Computed values

r2SCAN+U run on NiK2TeO6 (R3) finished: hole effective mass in the ab plane = 14 m_e
r2SCAN+rVV10 run on Cd2NaKBr6 (R3) finished: hole effective mass in the ab plane = 2.8 m_e, effective hole mass along the crystallographic c axis = 1.4 m_e
r2SCAN+U run on Ni2Ra2CsF9 (R3m) finished: hole effective mass in the ab plane = 39 m_e
DFT-r2SCAN run on MnS2 (P21/c) finished: hole effective mass along the b axis = 2.4 m_e, valence-band hole effective mass at an angle of 12° to a = 3.5 m_e, effective mass of holes at 12° to the ab-plane normal = 8.1 m_e